CsScPb [#129], temperature: 300, carriers: electrons, doping: 19
functional: r2SCAN
AMSET electron mobility along the second-best axis at 300 K: 5 cm² V⁻¹ s⁻¹
AMSET n-type conductivity at 300 K for n = 10¹⁹ cm⁻³: 7.00 S/cm
deformation potential Ξ of the conduction band: 1.5 eV
electronic contribution to the dielectric constant as entered in AMSET: 10.6
static dielectric constant used in AMSET: 15.4
effective polar optical phonon energy: 12 meV